We ran DFT (r2SCAN) on Zr2Co intermetallic (space group I4/mcm, tetragonal) and found that its theoretical density is 7.18 g cm⁻³, its decomposition energy ΔE_d (compound minus competing phases) is 46 meV atom⁻¹, its crystal binding energy relative to isolated atoms is 5.54 eV/atom and its density of states at the Fermi level is 0.85 per eV per atom.
We ran DFT (r2SCAN) on NaGa2 intermetallic (space group P4/nmm, tetragonal) and found that its theoretical density is 4.17 g cm⁻³ and its density of states at the Fermi level is 0.38 per eV per atom.
When BaAuBi (space group P63/mmc) is calculated with DFT (r2SCAN), the theoretical density is 9.10 g cm⁻³, the decomposition energy ΔE_d (compound minus competing phases) is -94 meV atom⁻¹, the crystal binding energy relative to isolated atoms is 3.51 eV/atom and the density of states at the Fermi level is 0.04 per eV per atom.
We ran DFT (r2SCAN) on NaBiF4 (sodium bismuth fluoride) (space group P3, trigonal) and found that its theoretical density is 6.50 g cm⁻³, its decomposition energy ΔE_d (compound minus competing phases) is -24 meV atom⁻¹ and its crystal binding energy relative to isolated atoms is 3.91 eV/atom.
When W4Ir intermetallic (space group I4/m, tetragonal) is calculated with DFT (r2SCAN), the theoretical density is 19.67 g cm⁻³, the crystal binding energy relative to isolated atoms is 7.67 eV/atom and the density of states at the Fermi level is 1.006 per eV per atom.
We ran DFT (r2SCAN) on Y4BCF (space group R-3m, rhombohedral) and found that its theoretical density is 4.73 g cm⁻³, its decomposition energy ΔE_d (compound minus competing phases) is 56 meV atom⁻¹, its crystal binding energy relative to isolated atoms is 5.59 eV/atom and its density of states at the Fermi level is 0.31 per eV per atom.
When InTiTaO6 (indium titanium tantalum oxide) (space group P42, tetragonal) is calculated with DFT (r2SCAN), the theoretical density is 6.97 g cm⁻³, the decomposition energy ΔE_d (compound minus competing phases) is 43 meV atom⁻¹ and the crystal binding energy relative to isolated atoms is 6.38 eV/atom.
When Ca2NiH6 (calcium nickel hydride) (space group Fm-3m, cubic) is calculated with DFT (r2SCAN), the theoretical density is 2.80 g cm⁻³, the decomposition energy ΔE_d (compound minus competing phases) is 26 meV atom⁻¹, the crystal binding energy relative to isolated atoms is 3.06 eV/atom and the density of states at the Fermi level is 0.02 per eV per atom.